Calculated properties

compound  symmetry  case  functional  remark  result
triclinic Mo3S4Se4W  P1, triclinic  -  DD-PBE0  -  computed bandgap 1.3 eV
rhombohedral CN3Zr4  R-3m, rhombohedral  at 9 GPa  HSE06  without LO-TO splitting  highest-frequency Γ mode without LO–TO splitting 636 1/cm
trigonal S3Se5Sn3Ti  P3m1, trigonal  -  LDA  doubtful: the gap is so narrow that the bands may be crossed or inverted  computed bandgap 0.1 eV
cubic BAs  F-43m  -1% uniaxial strain along [001]  SCAN+rVV10  -  E(ε) − E(0) 1.164 meV/atom; σ_uniaxial (tensile > 0) -2.659 GPa